Ru (#225), under uniaxial tension along [221], all other stress components relaxed | DFT (PBEsol) (remark: past the first instability in r2SCAN) | true tensile stress (at 5% tensile strain) 24.0 GPa | true tensile stress (at 7.5% tensile strain) 32.7 GPa | true tensile stress (at 10% tensile strain) 39.4 GPa | true tensile stress (at 12.5% tensile strain) 43.5 GPa | true tensile stress (at 15% tensile strain) 44.5 GPa | true tensile stress (at 16.2% tensile strain) 43.8 GPa